crystal & system & functional & remark & result \\
\hline
gaseous Ir(EtCp)(C2H4)2 & name: (ethylcyclopentadienyl)bis(ethylene)iridium & PBE0-D3(BJ)//ωB97X-D3(BJ) & not checked against measurements; the ion is at best metastable & adiabatic electron affinity -0.54 eV; VDE of the anion 0.40 eV \\
gaseous GeH2(PMe3) & name: dihydrido(trimethylphosphine)germanium & r²SCAN-D4//ωB97X-D3(BJ) & not checked against measurements; the ion is at best metastable; a dipole-bound anion wouldn't show in this basis & EA_ad (anion is a loosely bound fragment complex) -0.14 eV \\
gaseous BMe3(PH3) & name: trimethyl(phosphine)boron & r²SCAN-D4//ωB97X-D3(BJ) & not checked against measurements; the ion is at best metastable; a dipole-bound anion wouldn't show in this basis & EA_ad (anion is a loosely bound fragment complex) 0.15 eV \\
gaseous Ir(O2CH)2 & name: bis(formato)iridium & B2GP-PLYP-D3(BJ)//ωB97X-D3(BJ) & not checked against measurements; a ground state's spin is unsure & adiabatic electron affinity 1.59 eV \\
gaseous thd & name: the neutral radical of the 2,2,6,6-tetramethyl-3,5-heptanedionato ligand & ωB97M-V//ωB97X-D3(BJ) & - & adiabatic electron affinity 2.81 eV \\
gaseous Ti(OMe)3 & name: trimethoxotitanium & B2GP-PLYP-D3(BJ)//ωB97X-D3(BJ) & not checked against measurements; more diffuse functions might bind the anion more & adiabatic electron affinity -0.03 eV; VDE of the anion 0.08 eV \\
gaseous Ti(NMe2)3 & name: tris(dimethylamido)titanium & B2GP-PLYP-D3(BJ)//ωB97X-D3(BJ) & not checked against measurements; a ground state's spin is unsure & adiabatic electron affinity -0.04 eV; VDE of the anion 0.47 eV \\
gaseous MoCp2(OH)2 & name: bis(cyclopentadienyl)dihydroxomolybdenum & ωB97M-V//ωB97X-D3(BJ) & not checked against measurements; a ground state's spin is unsure & adiabatic electron affinity (anion optimises to a rearranged structure) 0.75 eV; VDE of the anion after isomerisation 2.22 eV \\